First-principles data

- Ge2ON2 in C2/m, no. 12: r2SCANh magnetic moment per atom 0.00 μB per atom
- Mn3Te4 in Fd-3m: r²SCAN magnetic moment per atom 1.86 μB per atom
- DyFe4Al8 in I4/mmm, no. 139: r²SCAN (remark: 4f moments left out) magnetic moment per atom 0.54 μB per atom
- Cr5VO10 in P1: r2SCAN+U (remark: the magnetic order is undecided) magnetic moment per atom 0.94 μB per atom